| crystal | system | functional | remark | E(-1/-2) − EV in terms of the 4H-SiC valence band edge [eV] |
|---|---|---|---|---|
| C vacancy with added H near the interface of nitrided SiO2 on the polar faces of 4H-SiC | 3.8 Å inside 4H-SiC at interface 1 with nitrided SiO2 (Si face, (0001)) | TASK | one site in one model; one charge is only metastable; the passivant doesn't stay bonded at the defect; the defect moves or rebonds away from this site; the same calculation in HSE06 missed its lab check | 3.11 |